We ran TASK on r2SCAN geometries on InGaZnO₄:As (R3m, 11.1% substitution on the Zn site, [As] = 1.4×10²¹ cm⁻³) (crystal with Ga and Zn in separate layers, periodic array of neutral dopants, at the undoped r2SCAN lattice, site symmetry 1, no spin-orbit coupling) (remark: not checked against measurements; another form is close in energy, and other methods may prefer it) and found that its Fermi level above the conduction band edge is 1.083 eV. We ran r²SCAN on a Ga atom (bonded to 4 O; 3.96 Å from the defect) at interstitial H (charge -1; as H on metal; nearest metals Ga at 1.6 Å, Zn at 1.8 Å, Ga at 3.0 Å, Ga at 3.1 Å and Ga at 3.2 Å) in amorphous ternary oxide containing gallium and zinc in a mole ratio of 2 to 1 (remark: not checked against measurements; a learned potential made the glass; usually not the lowest form at this charge; includes a lasting rearrangement of the glass; without the cell's charged background, about 0.2 eV higher per unit of positive charge; with the core hole its sign may differ) and found that its initial-state Ga 1s binding-energy shift (relative to its element's mean in the defect-free film) is -0.06 eV and its initial-state Ga 1s binding-energy shift (relative to the same atom without the defect) is -0.13 eV.